Calculated properties

PBE run on L12 AuPd₃(111) surface in Pm-3m, no. 221, 4.5 Å thick film (remark: doubtful: it includes the strain energy of another functional's geometry) finished: E_surf = 1.1 J/m^2
PBE run on tetragonal BC₂Pd₂(110) surface in I4/mmm, no. 139, 8.2 Å thick film finished: E_surf = 0.8 J/m^2
LDA run on trigonal Ge₃Si₇Sn₂ in P3m1, no. 156, neutral germanium vacancy defect (site 1 of 3), 36-atom cell, chemical potentials of the pure elements (remark: doubtful: it includes the strain energy of another functional's geometry) finished: ΔEf = 3.1 eV
r²SCAN run on tetragonal CoO₆Ta₂(001) surface in P4₂/mnm, no. 136, 4.5 Å thick film finished: E_surf = 3.0 J/m^2
PBEsol run on SnAu2Ag4In5 in Cm finished: DOS within ~0.4 eV of EF = 0.329 states/eV per atom
PBEsol run on SnSi2 in Imm2 finished: formation energy from the elements = 0.1 eV per atom
PET-OMat-S (machine-learned potential) run on cubic Hf₆N₈TiZr in Fm-3m, no. 225 finished: Hill shear modulus = 137.5 GPa, isotropic Young's modulus in the Voigt–Reuss–Hill (VRH) scheme = 348.8 GPa, largest normal-mode wavenumber at the simulation cell's Brillouin-zone center = 524.8 cm⁻¹, enthalpy of mixing ΔH_mix from the Pm-3m end members Hf₃ZrN₄ and Hf₃TiN₄ = -0.440 meV/atom, Poisson's ratio (Voigt–Reuss–Hill average) = 0.269, polycrystalline longitudinal elastic wave velocity vl = 6.032 km s⁻¹
PBEsol+D3(BJ) run on orthorhombic As₂GaIn₂Sb(010) surface in Imm2, no. 44, 6.5 Å thick film finished: VBM depth below vacuum = 4.5 eV
PBEsol run on rhombohedral Ge₄Si₃ in R3m, no. 160, neutral germanium vacancy defect (site 1 of 8), Ge-rich case, periodic cell with 42 atoms (remark: doubtful) finished: ΔEf = 2.6 eV
LDA run on trigonal SSeSn₂Te₂ in P3m1, no. 156, antimony-for-tellurium substitution (site 2 of 2), 1 in every 8 substituted (remark: doubtful: it includes the strain energy of another functional's geometry) finished: substitutional energy = 0.4 eV
PBEsol run on marcasite-type OsP₂ finished: Hill shear modulus = 164.4 GPa, isotropic Young's modulus in the Voigt–Reuss–Hill (VRH) scheme = 397.6 GPa, Poisson's ratio (Voigt–Reuss–Hill average) = 0.209, polycrystalline longitudinal elastic wave velocity vl = 6.827 km s⁻¹, isotropic aggregate VS = 4.141 km s⁻¹, Debye temperature from elastic constants = 557.9 K
LAK run on tetragonal AuPd in P4/nmm, no. 129, gallium-for-palladium substitution, 1 in every 16 substituted (remark: doubtful) finished: DOS within ~0.4 eV of EF = 0.539 states/eV per atom
PBE+D3 run on Ga2TeSe in R3m, sheet, 2 layers (remark: doubtful) finished: E_vac − E_CBM = 3.6 eV
PBEsol run on tetragonal HfO₄Zr in I4₁/a, no. 88, neutral oxygen vacancy defect, 24-atom cell, chemical potentials of the pure elements finished: ΔEf = 6.1 eV
PBEsol+D3(BJ) run on S₂Sn, free-standing 2D crystal finished: E_vac − E_CBM = 5.2 eV
LDA run on 4H-Cu, neutral single vacancy (site 1 of 2), 36-atom cell, chemical potentials of the pure elements (remark: doubtful: it includes the strain energy of another functional's geometry) finished: ΔEf = 1.7 eV